DFT results

DFT-r2SCAN gives Li$_2$Si (R$\bar{3}$m) a density of 1.38 g cm⁻³, an energy above the convex hull of competing phases of 37 meV per atom, an atomization energy per atom of 2.84 eV atom⁻¹ and a N(E$_F$) of 0.17 per eV per atom. In experiments on Li2Si (C2/m), the density is 1.364 g/cm³. r2SCAN+rVV10 gives La$_3$In$_4$Ge (I4/mcm) a density of 6.98 g cm⁻³, an energy above the convex hull of competing phases of 12 meV per atom, an atomization energy per atom of 4.16 eV atom⁻¹ and a N(E$_F$) of 0.70 per eV per atom.